With RPBE on rescaled r2SCAN geometries, we obtain for a free-standing 0.39 nm thick (001) film of tetragonal moly disilicide (MoSi2) in I4/mmm, tetragonal (3-atomic-layer slab, Si-terminated on both sides, unrelaxed spacing of 1.29 Å to the subsurface Mo layer) (remark: the relaxation wasn't fully converged; functionals differ widely on its moments) a largest atomic moment, m_max of 0.13 Bohr magnetons, a minimum atomic magnetic moment m_min (negative when opposite to the largest moment) of 0.03 Bohr magnetons and a Σμ_i over all atoms in the 3-atom cell of 0.19 Bohr magnetons.